First-principles data

Q: What does rev-vdW-DF2 give for SiCl₃CH₃* → SiCl₂CH₃* + Cl* on Ni/Si-terminated NiSi(111) (remark: this method missed its lab check)?
A: The barrier height from the adsorbed reactant to the transition state is 0.60 eV and the apparent activation barrier, referenced to the gas-phase reactant is 0.15 eV.